DFT results

| compound | space group | system | functional | remark | result |
|---|---|---|---|---|---|
| InGaZnO4 | P2/m | vacancy–vacancy complex (VZn–VZn), ordered cation distribution, stable (not metastable) configuration for each charge state | DD-r2SCAN | the pair may not be bound; not checked against measurements | defect relaxation volume in charge state -3 at E_F = E_VBM -1.5 Å3; relaxation volume for q = -3, E_F at the CBM -12.6 Å3 |
| diamond cubic Si | Fd-3m | Ga on Si's site next to interstitial F, in its lowest form at each charge | r2SCAN | - | defect relaxation volume for q = 0 16.3 Å3; lowest (most negative or least positive) strain derivative of the formation energy among defect orientations, (001) biaxial tension, q = 0 -129 meV/%; biaxial strain coefficient of the defect formation energy ((001) plane, tensile positive), highest value over all orientations, charge state 0 -121 meV/%; strain sensitivity of the defect formation energy under [110] uniaxial tensile stress, signed minimum over orientations (q = 0) -103 meV/%; strain sensitivity of the defect formation energy under [110] uniaxial tensile stress, signed maximum over orientations (q = 0) -18 meV/% |
| baddeleyite (ZrO2) | - | interstitial tin (Sn_i), lowest-energy state along the hop path | r2SCAN | not checked against measurements | defect relaxation volume in charge state +4 at E_F = E_VBM 15.6 Å3; relaxation volume for q = +4, E_F at the CBM 16.1 Å3 |
| TiSi2 | Fddd | manganese substituting for silicon (MnSi), a < b < c axis setting | r2SCAN | - | relaxation volume in a 192-site supercell 4.5 Å3; distance from the point-defect atom to the closest silicon atom 2.53 Å; Bader net charge of the manganese atom forming the defect 0.19 e; on-site magnetic moment of the Mn point defect, component along the net moment of the supercell 3.40 μB |
| β-Ga2O3 | - | magnesium–carbon complex (MgGa–CO), energetically preferred configuration in each charge state | DD-r2SCAN | not checked against measurements | defect relaxation volume for q = 0 5.8 Å3 |
| Mo5Si3 | I4/mcm | molybdenum vacancy (VMo), Wyckoff position 4b (Mo) | r2SCAN | - | relaxation volume in a 192-site supercell -7.5 Å3; d_min(vacancy–Mo) 2.29 Å |
| θ-CuAl2 | - | platinum substituting for copper (PtCu) | RPBE | not checked against measurements | V_rel 4.9 Å3; dE_f/dε for biaxial strain in the (001) plane, tension positive -25 meV/%; strain derivative of the defect formation energy under uniaxial tension along [100] -8 meV/% |
| fluorite-type CoSi2 | Fm-3m | Ag on Co's site | PBEsol | not checked against measurements | V_rel 11.4 Å3; dE_f/dε for biaxial strain in the (001) plane, tension positive -108 meV/%; strain derivative of the defect formation energy under uniaxial tension along [100] -33 meV/% |
| TiN | - | vacancy–sulfur complex (VN–SN), lowest-energy state along the hop path | r2SCAN | a rival form or path lies close; not checked against measurements | V_rel 10.7 Å3 |
| Al3Sc | Pm-3m | Mg on Sc's site | r2SCAN | - | relaxation volume in a 216-site supercell 1.3 Å3; distance from the point-defect atom to the closest aluminum atom 2.88 Å; Bader net charge of the magnesium atom forming the defect 1.59 e |
| α-quartz SiO2 | P3221 | interstitial Ag, in its lowest form at each charge | HSE06 | a doubtful state; not checked against measurements | defect relaxation volume in charge state -1 at E_F = E_VBM 51.0 Å3; relaxation volume for q = -1, E_F at the CBM 34.2 Å3; strain derivative of the defect formation energy, dE_f/dε, for biaxial tension in the (001) plane, q = -1, E_F at the VBM -190 meV/%; strain sensitivity of the defect formation energy under [100] uniaxial tensile stress, signed minimum over orientations (q = -1, Fermi level at VBM) -129 meV/%; max ∂E_form/∂ε for [100] uniaxial stress, tension positive, maximum taken over orientations, charge state q = -1, ε_F = VBM -36 meV/% |
| Ir | - | substitutional cobalt dopant (CoIr) | PBEsol | this method missed its lab check | V_rel -3.2 Å3; dE_f/dε for biaxial strain in the (111) plane, tension positive 114 meV/%; strain derivative of the defect formation energy under uniaxial tension along [100] 33 meV/% |
| GaAs | - | boron substituting for arsenic (BAs), energetically preferred configuration in each charge state | DD-r2SCAN | - | defect relaxation volume for q = 0 -18.1 Å3; formation energy sensitivity to equibiaxial tensile strain in the (001) plane for the defect with charge 0, ∂E_form/∂ε 97 meV/%; strain sensitivity of the defect formation energy under [110] uniaxial tensile stress, signed minimum over orientations (q = 0) 6 meV/%; strain sensitivity of the defect formation energy under [110] uniaxial tensile stress, signed maximum over orientations (q = 0) 89 meV/% |
| beta-Si3N4 | P63/m | oxygen–boron complex (ON–BSi), energetically preferred configuration in each charge state | HSE06 | the pair may not be bound; not checked against measurements | defect relaxation volume in charge state -2 at E_F = E_VBM -4.9 Å3; relaxation volume for q = -2, E_F at the CBM -9.3 Å3; strain derivative of the defect formation energy, dE_f/dε, for biaxial tension in the (001) plane, q = -2, E_F at the VBM 301 meV/%; strain sensitivity of the defect formation energy under [100] uniaxial tensile stress, signed minimum over orientations (q = -2, Fermi level at VBM) 68 meV/%; max ∂E_form/∂ε for [100] uniaxial stress, tension positive, maximum taken over orientations, charge state q = -2, ε_F = VBM 115 meV/% |
| AlN | - | nitrogen–oxygen complex (N_i–O_N), energetically preferred configuration in each charge state | DD-r2SCAN | not checked against measurements | defect relaxation volume for q = 0 9.2 Å3; formation energy sensitivity to equibiaxial tensile strain in the (001) plane for the defect with charge 0, ∂E_form/∂ε -99 meV/%; strain sensitivity of the defect formation energy under [100] uniaxial tensile stress, signed minimum over orientations (q = 0) -51 meV/%; strain sensitivity of the defect formation energy under [100] uniaxial tensile stress, signed maximum over orientations (q = 0) -3 meV/% |
| 4H-SiC | P63mc | interstitial iridium (Ir_i), energetically preferred configuration in each charge state | r2SCAN | not checked against measurements | defect relaxation volume for q = 0 21.5 Å3; formation energy sensitivity to equibiaxial tensile strain in the (001) plane for the defect with charge 0, ∂E_form/∂ε -609 meV/%; strain sensitivity of the defect formation energy under [100] uniaxial tensile stress, signed minimum over orientations (q = 0) -281 meV/%; strain sensitivity of the defect formation energy under [100] uniaxial tensile stress, signed maximum over orientations (q = 0) -192 meV/% |
| diamond (C) | - | carbon–nitrogen complex (C_i–N_C), energetically preferred configuration in each charge state | HSE06 | - | defect relaxation volume for q = 0 9.7 Å3; lowest (most negative or least positive) strain derivative of the formation energy among defect orientations, (001) biaxial tension, q = 0 -694 meV/%; biaxial strain coefficient of the defect formation energy ((001) plane, tensile positive), highest value over all orientations, charge state 0 -112 meV/%; strain sensitivity of the defect formation energy under [110] uniaxial tensile stress, signed minimum over orientations (q = 0) -344 meV/%; strain sensitivity of the defect formation energy under [110] uniaxial tensile stress, signed maximum over orientations (q = 0) -45 meV/% |
| alpha-Al2O3 | R-3c | vacancy–nitrogen complex (VO–NO), lowest-energy state along the hop path | HSE06 | a rival form or path lies close; not checked against measurements | defect relaxation volume in charge state +1 at E_F = E_VBM 4.8 Å3; relaxation volume for q = +1, E_F at the CBM 13.0 Å3 |
| PtSi | Pnma | cobalt substituting for platinum (CoPt) | PBEsol | the crystal distorts easily, so it may depend on the cell | relaxation volume in a 192-site supercell -6.8 Å3; distance from the point-defect atom to the closest silicon atom 2.31 Å; Bader net charge of the cobalt atom forming the defect -0.32 e |
| hexagonal La2O3 | P-3m1 | N on O's site next to a vacancy of O, in its lowest form at each charge | DD-r2SCAN | not checked against measurements | defect relaxation volume in charge state +1 at E_F = E_VBM 3.9 Å3; relaxation volume for q = +1, E_F at the CBM 4.4 Å3; strain derivative of the defect formation energy, dE_f/dε, for biaxial tension in the (001) plane, q = +1, E_F at the VBM 32 meV/%; strain sensitivity of the defect formation energy under [100] uniaxial tensile stress, signed minimum over orientations (q = +1, Fermi level at VBM) -6 meV/%; max ∂E_form/∂ε for [100] uniaxial stress, tension positive, maximum taken over orientations, charge state q = +1, ε_F = VBM 12 meV/% |
| Pt2Si | I4/mmm | platinum self-interstitial (Pt_i), lowest-energy non-dumbbell interstitial found, in an open site | r2SCAN | - | relaxation volume in a 96-site supercell 14.5 Å3; Bader charge of the Pt interstitial -0.40 e |
| Rh | - | vacancy–tungsten complex (VRh–WRh), lowest-energy state along the hop path | RPBE | a rival form or path lies close; the same calculation in PBEsol missed its lab check | V_rel -3.1 Å3 |
| B2 RuAl | - | niobium substituting for ruthenium (NbRu) | RPBE | not checked against measurements | V_rel 7.2 Å3; dE_f/dε for biaxial strain in the (001) plane, tension positive -93 meV/%; strain derivative of the defect formation energy under uniaxial tension along [100] -32 meV/% |
| Ag | - | vacancy–zirconium complex (VAg–ZrAg), lowest-energy state along the hop path | r2SCAN | a rival form or path lies close; the same calculation in PBEsol missed its lab check | V_rel -0.5 Å3 |